Simulation summary

At the r2SCAN+rVV10 level, a C atom (in C2H3O2; bonded to 2 O and C) of reacted acetic acid (split into C2H3O2 (on Ta) and H (on O)) on a-Ta<sub>2</sub>O<sub>5</sub> with OH coverage of 4.7 nm⁻² (adsorbed at a surface density of 0.79 × 10¹⁴ per cm²) (remark: one small patch, and a learned potential made the glass; the surface is metastable, as it has a lower form; other products may be lower) shows a minimum bond distance r<sub>min</sub>(C–O) of 1.23 Å, a longest C–O bond length of 1.30 Å, an interatomic distance between bonded C atoms of 1.50 Å and a vertical position with respect to the top non-H surface atom prior to adsorption of -0.8 Å.